CuCdO2 [P3m1], on the lattice of CuZnO2 by LDA (remark: doubtful) → average nearest-neighbor distance at the 4-coordinate Cd site 2.045 Å
cadmium zinc oxide CdZn₂O₃ [C2, #5] by GGA-PBEsol → average nearest-neighbor distance at the 4-coordinate Cd site 2.191 Å
MgCd3O4 [Pm] by GGA-PBEsol → average nearest-neighbor distance at the 4-coordinate Cd site 2.193 Å